DFT results

crystal  symmetry  case  method  result
NaCr<sub>2</sub>S<sub>4</sub>  P2/m, no. 10  -  PBEsol+DMFT at 600 K with a fixed double counting  magnetic ions' share of the states at the poorer edge of the gap by DMFT, taken as 0 if there is no gap or a wide band sets it 0.00 %
Mn<sub>6</sub>Co<sub>5</sub>Ge  Cmmm, no. 65  -  r2SCAN  shear modulus 100 GPa; Young's modulus 227 GPa
NaZnAs  P4/nmm, no. 129  -  r2SCAN  formation energy -0.54 eV per atom
Na<sub>2</sub>Cu<sub>5</sub>Si<sub>4</sub>O<sub>14</sub>  P-1, no. 2  -  r2SCAN+U  net magnetic moment 0.00 μB per atom
Cs<sub>2</sub>MoI<sub>6</sub>  Fm-3m, no. 225  (311) surface plane  r2SCAN+rVV10  surface energy 0.25 J/m²
Sr<sub>3</sub>CdS<sub>4</sub>  Pmmm, no. 47  (101) surface plane  r2SCAN  surface energy 0.57 J/m²
calcite-type SrCO3  R-3c  -  r2SCAN  net magnetic moment 0.00 μB per atom
CaGeO3 wollastonite  P-1  -  G₀W₀@r2SCAN, before the exciton  theoretical band gap by G0W0, before the exciton 6.58 eV